DFT-PBEsol gives Ni2AuSn [Cmcm] a lattice constant a of 6.066 Å, a lattice constant b of 8.781 Å, a lattice constant c of 4.280 Å, a density of 12.62 g/cm³, a mean distance to the nearest neighbour of 2.588 Å and a shortest distance between two atoms of 2.581 Å.
DFT-r2SCAN predicts that an oxygen-for-nitrogen substitution (site 1 of 3) in ZrTi4N5 [R-3m] (1-in-20 replacement) has a lattice constant a of 3.049 Å, a lattice constant c of 37.32 Å, a mean distance from the doped site to its 6 nearest neighbours of 2.217 Å and a change in volume per atom of 0.226 %.
DFT-PBE predicts that ZnV2O6 [C2] has a lattice constant a of 10.23 Å, a lattice constant b of 3.656 Å and a lattice constant c of 6.886 Å.
DFT-PBE predicts that a calcium-for-rubidium substitution in RbZn4As3 [P4/mmm] (1-in-4 replacement) has a lattice constant a of 4.255 Å, a lattice constant c of 10.24 Å, a mean distance from the doped site to its 20 nearest neighbours of 4.030 Å and a change in volume per atom of -0.677 %.